Calculations on the reaction N-H* + InMe3 → N-InMe2* + CH4 (first ligand exchange) on amorphous Si3N4 with 4.3 NH2 and 4.3 NH per nm² (lateral cell size 1.16 nm²) with HSE06-D3(BJ)//r2SCAN+rVV10 (remark: r2SCAN+rVV10 missed its lab check on barriers; its edge-sharing tetrahedra may be unusually reactive; one patch of a glass that a learned potential made) yield an activation barrier (from the adsorbed state) of 1.25 eV, a transition-state energy (relative to the separated reactants) of -0.15 eV, a reverse barrier (from the adsorbed products) of 1.66 eV and an overall barrier (largest rise from any state to a later one, desorption included) of 1.25 eV.

With rev-vdW-DF2//r2SCAN+rVV10, we obtain for the etch step Br2(g) → Br (on a further Ge and a further Ge) + Br (on a further H), with the surface's Ge-Ge and Ge-H parted, which frees HBr (the first reaction of Br2 near the Ge-Ge back bond of (*Ge)GeBr3; once the site has reacted with 2 HBr) on Ge(111) with every top Ge atom bearing a single H (A = 1.25 nm² per surface cell) (remark: r2SCAN+rVV10 missed its lab check on barriers; a lower path may exist; another bond may react more easily; the saddle may be that of another motion) an activation barrier (from the adsorbed state) of 0.96 eV, a transition-state energy (relative to the separated reactants) of 0.48 eV, a reverse barrier of 0.48 eV and an overall barrier (largest rise from any state to a later one) of 0.96 eV.

With RPBE//r2SCAN+rVV10, we obtain for the etch step (*Si)(*SiH)2SiF + HF(g) + NH3(g) → (*SiH)2SiF2 + *SiH + NH3(g) (HF breaking the Si-Si back bond, with NH3 as the proton's relay) on H-covered Si(110) with one adatom bound to each topmost Si (1.25 nm² slab model) (remark: r2SCAN+rVV10 missed its lab check on barriers; the saddle may be that of another motion) an activation barrier (from the adsorbed state) of 1.60 eV, a transition-state energy (relative to the separated reactants) of 1.07 eV, a reverse barrier (from the adsorbed products) of 1.70 eV and an overall barrier (largest rise from any state to a later one, desorption included) of 1.60 eV.

Calculations on the etch step (*O)3Si(CH3) + HF(g) → (*O)2SiF(CH3) + *OH (HF breaking the Si-O back bond) on α-cristobalite SiO2(101) at 4.9 Si-CH3 groups/nm² (1.63 nm² slab model) with HSE06-D3(BJ)//r2SCAN+rVV10 (remark: r2SCAN+rVV10 missed its lab check on barriers; a higher saddle may lie on the way; the saddle covers only a later part of the step) yield an activation barrier (from the adsorbed state) of 1.34 eV and a transition-state energy (relative to the separated reactants) of 0.96 eV.